Calculated properties

At the DFT-LDA level, ordered Ag$_2$CdGeSe$_{0.5}$S$_{0.5}$Te$_3$ (space group #6) (remark: doubtful: it includes the strain energy of another functional's geometry) shows an energy of mixing from Ag2CdGeSeTe3 and Ag2CdGeSTe3 in the Ama2 structure of -0.625 meV/atom.